Computed values

Within RPBE//r2SCAN+rVV10, the reaction Hf(NH2)2* + 2 F* → Hf vacancy + HfF2(NH2)2(g) at a top Hf atom (originally bonded to 6 F; already out on the surface, 6.3 Å from its lattice site) on fluorinated m-HfO2(-111) with 18.3 F/nm² (reconstructed surface, 1.31 nm² cell) (remark: not checked against measurements; the surface has many rebuilt forms, and lower ones may exist; the surface is metastable, as it has a lower form) is found to have an energy required for desorption of the etch product of 0.37 eV.